| Crystal | Symmetry | Case | Theory | Average displacement of first-nearest-neighbor atoms away from the defect site [Å] | Maximum change in position of a host atom [Å] |
|---|---|---|---|---|---|
| SrHOI | P63mc | neutral H vacancy, 32-atom cell | HSE | 0.218 | 0.218 |
| CaPd2In7 | I4/mmm | neutral In-on-Pd antisite, 30-atom cell | r²SCAN | 0.159 | 0.200 |
| Ba2Pt3CuGe4 | P-4m2 | neutral Ge-on-Pt antisite (5-fold site), 30-atom cell | r²SCAN | 0.104 | 0.252 |
| Pb<sub>7</sub>Se<sub>3</sub>Te<sub>4</sub> | Cm | neutral Te on the Pb site (site 7 of 7), calculated in a cell of 42 atoms | r²SCAN | -0.006 | 0.229 |